First-principles data

[r²SCAN] V_Si near the interface of HfO2 over SiO2 on Si(110), 2.7 Å into the Si from interface 4, the lower (110) face of Si against SiO2, at a site bonded to 4 Si (remark: one site in one model; one charge is only metastable; the same calculation in HSE06 missed its lab check): transition level above valence band of Si (-1/-2) = 0.87 eV
[HISS] interstitial B atom near the interface of a Si4O5N2 layer on Si(001), 0.5 Å into the amorphous Si4O5N2 from interface 2, bonded to 1 O + 2 Si at charge +1, bonded to 1 N + 1 O + 1 Si at charge -1 (remark: one site in one model; a metastable level in HSE06; includes a wider rearrangement of the stack; the same calculation in HSE06 missed its lab check): transition level above valence band of Si (0/-1) = 1.32 eV
[HSE06] Si on Hf's site near the interface of Hf0.5Zr0.5O2/SiO2 on Si(001), 0.8 Å into the amorphous SiO2 from interface 2, the first interface of SiO2 with Hf0.5Zr0.5O2, at a site bonded to 5 O (remark: one site in one model; one charge is only metastable; includes a wider rearrangement of the stack; not converged with the cell's size; this method missed its lab check): transition level above valence band of Si (0/-1) = 2.52 eV, transition level below conduction band of Si (0/-1) = -1.40 eV, transition level above valence band of amorphous SiO2 (0/-1) = 6.06 eV, transition level below conduction band of amorphous SiO2 (0/-1) = 1.41 eV, transition level above valence band of amorphous Hf0.5Zr0.5O2 (0/-1) = 5.63 eV, transition level below conduction band of amorphous Hf0.5Zr0.5O2 (0/-1) = -0.32 eV
[HISS] H interstitial near the interface of SiO2 on Si(001) at +1.5% biaxial strain, 1.2 Å into the amorphous SiO2 from interface 1, bonded to 1 Si at charge +1, bonded to 1 H at charge -1 (remark: one site in one model; one charge is only metastable; includes a wider rearrangement of the stack; its rebonding leaves an atom further out short of a bond; the defect moves or rebonds away from this site; not converged with the cell's size; its depth differs with its charge; the same calculation in HSE06 missed its lab check): transition level above valence band of Si (+1/-1) = 1.29 eV